Calculated properties

We ran r²SCAN+rVV10//rev-vdW-DF2 on *C2H5 + *O → *CH3CH + *OH on Ru(0001) (remark: not checked against measurements) and found that its energy of reaction with all species adsorbed separately is 0.31 eV.

When MoOCl(a) → MoO(a) + Cl(a) on the Mo(110) facet is calculated with rev-vdW-DF2 (remark: this method puts whole depositions too far uphill), the energy of reaction with all species adsorbed separately is 0.16 eV.